Calculated properties

Compound; Symmetry; Functional; Formation enthalpy [eV per atom]; experimental value
BiRe2O6; C2/c; DFT (PBE); -1.46; -
chalcopyrite CuInTe2; -; HSEsol; -0.40; formation enthalpy = -107.1 kJ/mol